Q: What does r2SCAN give for MnPbPd2 in Fm-3m ((001) biaxial strain, ε = +1.2%)?
A: The density of states within about 0.2 eV of the Fermi level is 0.442 states/eV per atom, the mean Fermi velocity is 7.219 10⁵ m/s, the spin polarisation near the Fermi level is 1.20 %, the largest spin moment on one atom is 4.379 μB, the energy relative to the unstrained cell is 0.055 meV/atom and the mean in-plane stress, positive in tension is 0.334 GPa.

Task: estimate the HSE12s result for AgPd7 in Fm-3m (remark: doubtful).
Answer: density of states within about 0.2 eV of the Fermi level 1.322 states/eV per atom

Q: What does PBEsol give for SiTaTi in P4/nmm?
A: The density of states within about 0.2 eV of the Fermi level is 0.580 states/eV per atom, the Drude plasma energy (mean over directions) is 4.154 eV, the Drude plasma energy (in the basal plane) is 4.686 eV, the Drude plasma energy (along c) is 2.803 eV, the resistivity times mean free path, ρλ (mean over directions) is 14.45 10⁻¹⁶ Ω m² and the resistivity times mean free path, ρλ (in the basal plane) is 12.29 10⁻¹⁶ Ω m².

Q: What does BEEF-vdW give for CSc2Zn in P63/mmc?
A: The density of states within about 0.2 eV of the Fermi level is 0.958 states/eV per atom.

Task: estimate the r²SCAN+D3(BJ)-ATM result for AuInPd2 in I4/mmm.
Answer: density of states within about 0.2 eV of the Fermi level 0.252 states/eV per atom

Task: estimate the WC result for Nb2Si in I4/mcm (using the Zr2Si cell parameters).
Answer: density of states within about 0.2 eV of the Fermi level 0.752 states/eV per atom

Task: estimate the HSEsol result for IrMgNbNi in F-43m.
Answer: density of states within about 0.2 eV of the Fermi level 0.544 states/eV per atom and mean Fermi velocity 4.565 10⁵ m/s

Task: estimate the PBEsol result for TaPd5 in Cmmm (+2.4% biaxial strain in the (010) plane, other dimensions held).
Answer: density of states within about 0.2 eV of the Fermi level 0.538 states/eV per atom, energy relative to the unstrained cell 23.29 meV/atom and mean in-plane stress, positive in tension 9.835 GPa

Task: estimate the r²SCAN+rVV10 result for Ni4ScSr2YZn2 in C222 (using the Sr2YScPt4Zn2 cell parameters).
Answer: density of states within about 0.2 eV of the Fermi level 0.617 states/eV per atom

Task: estimate the WC result for MoNbW4 in C2/m (+3% axial strain along [010] at fixed cross-section).
Answer: density of states within about 0.2 eV of the Fermi level 0.410 states/eV per atom, energy relative to the unstrained cell 19.73 meV/atom and uniaxial stress, positive in tension 12.83 GPa

Task: estimate the r2SCAN result for HfPt2 in I4/mmm.
Answer: density of states within about 0.2 eV of the Fermi level 0.500 states/eV per atom, mean Fermi velocity 4.587 10⁵ m/s, Drude plasma energy (mean over directions) 4.853 eV, Drude plasma energy (in the basal plane) 5.008 eV, Drude plasma energy (along c) 4.526 eV and resistivity times mean free path, ρλ (mean over directions) 12.76 10⁻¹⁶ Ω m²

Q: What does optB86b-vdW give for Cl5Fr2OW in I4mm ((001) biaxial strain, ε = +1%) (remark: doubtful: the average over energy may be far from the value at the Fermi level itself, and can even change the other way)?
A: The density of states within about 0.2 eV of the Fermi level is 0.525 states/eV per atom.

Task: estimate the r²SCAN+rVV10 result for chi-Co3W (uniaxial strain ∥ [0001]: -3%).
Answer: density of states within about 0.2 eV of the Fermi level 0.571 states/eV per atom, spin polarisation near the Fermi level -2.28 %, largest spin moment on one atom 0.496 μB, energy relative to the unstrained cell 11.70 meV/atom and uniaxial stress, positive in tension -12.15 GPa

Task: estimate the rVV10 result for P2SiZr in Pm.
Answer: density of states within about 0.2 eV of the Fermi level 0.045 states/eV per atom

Task: estimate the r²SCAN+D3(BJ)-ATM result for AlMo2Ru in P4mm (using the Mo2RuCu cell parameters).
Answer: density of states within about 0.2 eV of the Fermi level 0.707 states/eV per atom and mean Fermi velocity 3.503 10⁵ m/s

Q: What does r2SCAN give for Mo2NiPt in P4/mmm (remark: doubtful)?
A: The density of states within about 0.2 eV of the Fermi level is 0.860 states/eV per atom and the mean Fermi velocity is 3.100 10⁵ m/s.